Computed values

Q: What does r²SCAN on r²SCAN+rVV10 geometries give for a surface O atom (bonded to 2 Hf, and to C of the adsorbate; 0.2 Å above the adsorbate-free surface's top heavy atom; one of 2 alike) beside intact adsorbed CoCp(CO)2 on HfO2(001) (monoclinic, clean surface) (surface coverage 0.95 nm⁻²) (remark: the surface is metastable, as it has a lower form; a bond of the surface opens)?
A: The ground-state QTAIM charge of O is -1.26 e and the max–min spread in initial-state O 1s chemical shifts among like atoms is 0.31 eV.

Q: What does r²SCAN on r²SCAN+rVV10 geometries give for a surface O atom (bonded to O and 3 La; 1.4 Å below the adsorbate-free surface's top heavy atom) beside reacted F2 (split into 2 × F (on La)) on clean (0001) surface of hexagonal La2O3 (surface coverage 0.83 nm⁻²) (remark: other products may be lower)?
A: The ground-state QTAIM charge of O is -0.76 e.

Task: estimate the r²SCAN on r²SCAN+rVV10 geometries result for a surface O atom (bonded to Si, and to Ga of the adsorbate; 1.3 Å below the adsorbate-free surface's top heavy atom) beside reacted GaMe3 (split into C2H6Ga (on O) and C2H6 (with CH3 from the slab, with no bond to the surface)) on α-cristobalite SiO2(101) with a surface OCH3 density of 4.9 nm⁻² (surface coverage 0.61 nm⁻²) (remark: other products may be lower).
Answer: ground-state QTAIM charge of O -1.50 e and QTAIM charge of O in the presence of the core hole, including the hole's charge -0.85 e

Q: What does r²SCAN on r²SCAN+rVV10 geometries give for an O atom (in a molecule with no bond to the surface; bonded to C and Si; one of 3 alike) of intact adsorbed (3-aminopropyl)triethoxysilane on hydroxylated α-Al2O3(0001), with 15.3 bridging OH per nm² (coverage 0.73 per nm²)?
A: The ground-state QTAIM charge of O is -1.40 e, the QTAIM charge of O in the presence of the core hole, including the hole's charge is -0.79 e, the Bader electrons gained by the adsorbate upon core-hole creation (overestimates the charge transfer) is 0.07 and the max–min spread in initial-state O 1s chemical shifts among like atoms is 0.12 eV.